First-principles data

KLaGeS4 (P21) by r2SCAN+rVV10 -> K root mean square displacement (1D RMSD) at 0 K 0.070 Å, La root mean square displacement (1D RMSD) at 0 K 0.040 Å, Ge root mean square displacement (1D RMSD) at 0 K 0.043 Å, S root mean square displacement (1D RMSD) at 0 K 0.057 Å
tetragonal NaMgSb (P4/nmm) by r2SCAN+rVV10 -> Na root mean square displacement (1D RMSD) at 0 K 0.083 Å, Mg root mean square displacement (1D RMSD) at 0 K 0.060 Å, Sb root mean square displacement (1D RMSD) at 0 K 0.041 Å
monoclinic Y$_5$Ru$_2$O$_{12}$ (C2/m) by r²SCAN -> Y root mean square displacement (1D RMSD) at 0 K 0.034 Å, Ru root mean square displacement (1D RMSD) at 0 K 0.030 Å, O root mean square displacement (1D RMSD) at 0 K 0.054 Å
trigonal RbAu$_3$S$_2$ (P$\bar{3}$m1) by r2SCAN+rVV10 -> Rb root mean square displacement (1D RMSD) at 0 K 0.062 Å, Au root mean square displacement (1D RMSD) at 0 K 0.044 Å, S root mean square displacement (1D RMSD) at 0 K 0.056 Å
LaMgB3O7 (Cmme) by r²SCAN -> La root mean square displacement (1D RMSD) at 0 K 0.033 Å, Mg root mean square displacement (1D RMSD) at 0 K 0.047 Å, B root mean square displacement (1D RMSD) at 0 K 0.049 Å, O root mean square displacement (1D RMSD) at 0 K 0.049 Å
SrAlGeH (P3m1) by r²SCAN -> Sr root mean square displacement (1D RMSD) at 0 K 0.044 Å, Al root mean square displacement (1D RMSD) at 0 K 0.052 Å, Ge root mean square displacement (1D RMSD) at 0 K 0.044 Å, H root mean square displacement (1D RMSD) at 0 K 0.135 Å
rhombohedral In$_3$CrO$_6$ (R$\bar{3}$) by r2SCAN+U -> In root mean square displacement (1D RMSD) at 0 K 0.032 Å, Cr root mean square displacement (1D RMSD) at 0 K 0.035 Å, O root mean square displacement (1D RMSD) at 0 K 0.053 Å
hexagonal Cs$_3$Al$_2$F$_9$ (P6$_3$/mmc) by r²SCAN -> Cs root mean square displacement (1D RMSD) at 0 K 0.048 Å, Al root mean square displacement (1D RMSD) at 0 K 0.051 Å, F root mean square displacement (1D RMSD) at 0 K 0.067 Å
rhombohedral Li$_8$PuO$_6$ (R$\bar{3}$) by r²SCAN -> Li root mean square displacement (1D RMSD) at 0 K 0.083 Å, Pu root mean square displacement (1D RMSD) at 0 K 0.027 Å, O root mean square displacement (1D RMSD) at 0 K 0.059 Å
monoclinic AgZn$_3$(CO$_3$)$_4$ (C2) by r²SCAN -> Ag root mean square displacement (1D RMSD) at 0 K 0.041 Å, Zn root mean square displacement (1D RMSD) at 0 K 0.043 Å, C root mean square displacement (1D RMSD) at 0 K 0.051 Å, O root mean square displacement (1D RMSD) at 0 K 0.060 Å
cubic Ru$_2$ZrSi (Fm$\bar{3}$m) by r²SCAN -> Ru root mean square displacement (1D RMSD) at 0 K 0.031 Å, Zr root mean square displacement (1D RMSD) at 0 K 0.031 Å, Si root mean square displacement (1D RMSD) at 0 K 0.050 Å
trigonal CsCu$_3$O$_2$ (P$\bar{3}$m1) by r²SCAN -> Cs root mean square displacement (1D RMSD) at 0 K 0.054 Å, Cu root mean square displacement (1D RMSD) at 0 K 0.051 Å, O root mean square displacement (1D RMSD) at 0 K 0.063 Å
GdYScSbO7 (Imma) by r²SCAN -> Gd root mean square displacement (1D RMSD) at 0 K 0.033 Å, Y root mean square displacement (1D RMSD) at 0 K 0.039 Å, Sc root mean square displacement (1D RMSD) at 0 K 0.039 Å, Sb root mean square displacement (1D RMSD) at 0 K 0.027 Å, O root mean square displacement (1D RMSD) at 0 K 0.055 Å
monoclinic BaSrRhO$_3$ (C2/m) by r²SCAN -> Ba root mean square displacement (1D RMSD) at 0 K 0.036 Å, Sr root mean square displacement (1D RMSD) at 0 K 0.039 Å, Rh root mean square displacement (1D RMSD) at 0 K 0.033 Å, O root mean square displacement (1D RMSD) at 0 K 0.060 Å
orthorhombic HoPS (Pnma) by r²SCAN -> Ho root mean square displacement (1D RMSD) at 0 K 0.032 Å, P root mean square displacement (1D RMSD) at 0 K 0.049 Å, S root mean square displacement (1D RMSD) at 0 K 0.047 Å
trigonal InSiO$_3$ (P$\bar{3}$1m) by r²SCAN -> In root mean square displacement (1D RMSD) at 0 K 0.034 Å, Si root mean square displacement (1D RMSD) at 0 K 0.040 Å, O root mean square displacement (1D RMSD) at 0 K 0.050 Å